DFT results

| Compound | Symmetry | Theory | Average DOS within approximately ±0.2 eV of the Fermi level [states/eV per atom] | Average Fermi velocity [10⁵ m/s] |
|---|---|---|---|---|
| Nb | Im-3m | PBE | 1.537 | 5.578 |